Calculated properties

compound	space group	case	functional	remark	log10 of the vacancy concentration per host atom required to trap 50% of the Ar at 100 °C	log10 of the vacancy concentration per host atom required to trap 50% of the Ar at 400 °C	log10 of the vacancy concentration per host atom required to trap 50% of the Ar at 800 °C
Mo3Al	Pm-3n	Ar trapped at a vacancy of Mo	r²SCAN	not checked against measurements	-90.7	-50.8	-32.3